Q: What does DFT-r2SCAN give for orthorhombic tellurium(VI) oxide (space group Pnna, no. 52)?
A: The energy of formation is -0.89 eV/atom.
Measurements on TeO3 (R-3c) find a formation enthalpy of -352 kJ/mol, or -0.911 eV/atom.